{"compound": "AlInO₄Zn", "space_group": "Cmcm", "method": "DFT-r2SCAN", "formation energy [eV atom⁻¹]": -2.25}
{"compound": "Be₉N₂O₆", "space_group": "P6₃/mmc", "method": "DFT-r2SCAN", "formation energy [eV atom⁻¹]": -2.43}
{"compound": "InS₆Sb₃", "space_group": "P2₁/m", "method": "r2SCAN+rVV10", "formation energy [eV atom⁻¹]": -0.40}
{"compound": "AsC₂Hf₂PTa₂", "space_group": "R3m", "method": "DFT-r2SCAN", "formation energy [eV atom⁻¹]": -1.01}
{"compound": "CdCuNb₆", "space_group": "Pm3̄", "method": "DFT-r2SCAN", "formation energy [eV atom⁻¹]": 0.13}
{"compound": "P₂Ru₃SiTi₃", "space_group": "P6̄2m", "method": "r2SCAN+rVV10", "formation energy [eV atom⁻¹]": -1.08}
{"compound": "CN₁₀O₆Sc₁₇", "space_group": "C2/m", "method": "DFT-r2SCAN", "formation energy [eV atom⁻¹]": -2.55}
{"compound": "LaO₉Ta₃", "space_group": "Pmmm", "method": "DFT-r2SCAN", "formation energy [eV atom⁻¹]": -3.31}
{"compound": "C₄N₃Ta₃Ti₄", "space_group": "R3̄m", "method": "DFT-r2SCAN", "formation energy [eV atom⁻¹]": -1.27}
{"compound": "Fe2Ga5Al", "space_group": "P21", "method": "DFT-r2SCAN", "formation energy [eV atom⁻¹]": -0.13}
{"compound": "O₄SbV", "space_group": "I4₁md", "method": "r2SCAN+U", "formation energy [eV atom⁻¹]": -2.09}
{"compound": "As₂Te₂W", "space_group": "R3m", "method": "r2SCAN+rVV10", "formation energy [eV atom⁻¹]": -0.05}
{"compound": "Fe2Al2As2O9", "space_group": "Pbam", "method": "r2SCAN+U", "formation energy [eV atom⁻¹]": -2.11}
{"compound": "Mg2TiS4", "space_group": "Cmmm", "method": "rev-vdW-DF2", "formation energy [eV atom⁻¹]": -1.44}
{"compound": "Pt4AsTe2", "space_group": "R3m", "method": "r2SCAN+D4", "formation energy [eV atom⁻¹]": -0.29}
{"compound": "AlGaN₃Sc", "space_group": "Cc", "method": "DFT-r2SCAN", "formation energy [eV atom⁻¹]": -1.36}
{"compound": "Cu₂HfO₃", "space_group": "Pmmn", "method": "r2SCAN+U+rVV10", "formation energy [eV atom⁻¹]": -2.02}
{"compound": "Be2SeS", "space_group": "I-42d", "method": "DFT-HSE06", "formation energy [eV atom⁻¹]": -1.06}
{"compound": "Al₄B₂FeMo₂", "space_group": "Pmmn", "method": "DFT-r2SCAN", "formation energy [eV atom⁻¹]": -0.40}
{"compound": "Ca4Y2Pb2CO", "space_group": "P4/mmm", "method": "revTPSS", "formation energy [eV atom⁻¹]": -1.09}
{"compound": "PbS₃SeSr₃", "space_group": "P4/nmm", "method": "r2SCAN+rVV10", "formation energy [eV atom⁻¹]": -2.02}
{"compound": "HgTe₃", "space_group": "Im3̄m", "method": "r2SCAN+rVV10", "formation energy [eV atom⁻¹]": -0.04}
{"compound": "AsSc₂Se", "space_group": "P4/mmm", "method": "DFT-r2SCAN", "formation energy [eV atom⁻¹]": -1.75}
{"compound": "InLi₂Pt", "space_group": "P6₃/mmc", "method": "DFT-r2SCAN", "formation energy [eV atom⁻¹]": -0.56}